DFT results

zinc blende SiC, Si-site Sc, q = -1 | r2SCAN + T-matrix (remark: not checked against measurements; the defect's scattering is probably a little low; a charged defect's resonance can depend on the cell's size) | minimum resonant phonon-scattering frequency, sharp or broad, from the phase shifts δ(ω) 6.4 THz
cubic In₂O₃, O-site As, q = +1, As displaced from the lattice site after relaxation | PBEsol (partly with r2SCAN force constants) + T-matrix (remark: not checked against measurements; the defect's scattering is probably a little low; a charged defect's resonance can depend on the cell's size) | minimum resonant phonon-scattering frequency, sharp or broad, from the phase shifts δ(ω) 2.0 THz
monoclinic HfO2 (P21/c), Cu on Hf's site, charge -2, 1 unpaired electron, Cu relaxed off the site | HSE06 (partly with r2SCAN force constants) + T-matrix (remark: not checked against measurements; the defect's scattering is probably a little low; a charged defect's resonance can depend on the cell's size; leaves out scattering by the defect's spin or reorientation; the host's anharmonic force constants fit less well than usual) | minimum resonant phonon-scattering frequency, sharp or broad, from the phase shifts δ(ω) 3.0 THz
wurtzite AlN, Al-site Ru, q = +1 | r2SCAN + T-matrix (remark: not checked against measurements; the defect's scattering is probably a little low; a charged defect's resonance can depend on the cell's size) | minimum resonant phonon-scattering frequency, sharp or broad, from the phase shifts δ(ω) 2.8 THz
cubic GaAs, Ga-site Hf, q = +1 | HSE06 (partly with r2SCAN force constants) + T-matrix (remark: not checked against measurements; the defect's scattering is probably a little low; a charged defect's resonance can depend on the cell's size; from a small supercell, whose images affect the defect strongly) | minimum resonant phonon-scattering frequency, sharp or broad, from the phase shifts δ(ω) 1.8 THz
rhombohedral ZnInGaO₄ (R3m), interstitial Al atom, ordered cell, defect charge +3 | r2SCAN + T-matrix (remark: not checked against measurements; the defect's scattering is probably a little low; a charged defect's resonance can depend on the cell's size; the real, disordered material conducts heat much less well) | minimum resonant phonon-scattering frequency, sharp or broad, from the phase shifts δ(ω) 1.6 THz
cubic InAs (F4̄3m), As-site H, neutral, H relaxed off-center, resembling a vacancy-interstitial pair | r2SCAN + T-matrix (remark: not checked against measurements; the host's gap nearly or wholly closes in this functional) | minimum resonant phonon-scattering frequency, sharp or broad, from the phase shifts δ(ω) 1.2 THz
rutile GeO₂ (P4₂/mnm), V_O, charge state q = 0 | HSE06 (partly with r2SCAN force constants) + T-matrix (remark: not checked against measurements; a lower structure may have been missed; this charge state may not be the stable one) | minimum resonant phonon-scattering frequency, sharp or broad, from the phase shifts δ(ω) 3.1 THz